First-principles data

* CoSi₂(111) (Si/Co/Si trilayer termination) + 0.9 O/nm² (adsorbed on the bare surface), removal of one surface atom as SiO(g), surface area of 1.10 nm² per cell: rev-vdW-DF2//r²SCAN+rVV10 (remark: not checked against measurements; an upper bound) removal energy at the easiest site found, with any ligands taken from the surface 3.06 eV
* an intermediate of the gas-phase protolysis IrCl(CO)3 + CH3CH(CH3)OH → Ir(CH3CH(CH3)O)(CO)3 + HCl, singlet, whose only reacting bonds are the old H-O and the new Ir-O, off the path: PW6B95-D3(BJ)//ωB97X-D3(BJ) (remark: not checked against measurements) ΔH_298 with respect to the isolated reactants 46.1 kJ mol⁻¹